Ta4GeC2P [P-6m2, hexagonal] by DFT-r2SCAN => room-temperature resistivity 21.7 micro-ohm cm
Cd4ZnSe2Te3 [R3m] by Stillinger-Weber (force field) => bulk elastic modulus 49 GPa
ordered SnS0.5Se0.5 [I41/amd, tetragonal], 2 GPa by DFT (LDA) => volume per atom 23.5 A^3/atom
27R-SiC [R3m], +2% uniaxial strain along [0001], other dimensions held by DFT-r2SCAN => avg. NN distance r_NN 1.891 Å, distance from silicon to the closest atom in its first coordination shell 1.890 Å, maximum distance from Si to its first-shell neighbors 1.925 Å
MgPt2Si [I4/mmm] by DFT-r2SCAN => density ρ 12.62 g/cc, avg. NN distance r_NN 2.697 Å, lattice constant a 4.031 Å, c 7.170 Å, mean bond length between the Si site and its 12 nearest neighbours 2.748 Å
ordered Mo0.25W0.75 [Immm, orthorhombic] by optB88-vdW => D(E) averaged from about 0.2 eV below to about 0.2 eV above E_F 0.503 states/eV per atom, mean carrier speed at the Fermi energy 7.191 10⁵ m/s
ordered Sn0.375Ge0.625 [Cm, monoclinic] by DFT-PBEsol => ΔE_f 0.06 eV per atom
Ba3Sn2O7 [Cmmm, orthorhombic], +1% (001) biaxial strain by DFT-HSE06 => calculated direct band gap 3.502 eV
TaRhAu2 [P4/mmm, tetragonal] by DFT-PBEsol => stiffness matrix element C13 211.5 GPa, stiffness matrix element C33 270.0 GPa, stiffness matrix element C44 94.71 GPa, intraband plasma frequency ω_p (isotropic average) 4.296 eV, in-plane Drude plasma frequency 4.230 eV, Drude plasma frequency for light polarized along c 4.427 eV
Rh5Cd [P4/mmm], -1.2% uniaxial strain along [110] by PET-OMAD-S (machine-learned potential) => lowest optical-branch frequency at the BZ center (negative for an imaginary mode) 81.49 cm^-1
Rb2CaThTe4 [P2/m] by DFT-r2SCAN => conduction-band effective mass 0.72 m_e
tantala [Pmmn, orthorhombic], uniaxial strain ∥ [010]: -3% by GW (G0W0 from r²SCAN) => calculated bandgap energy 4.07 eV [experiment: unstrained Ta2O5 (phase not stated): band gap 3.9 eV]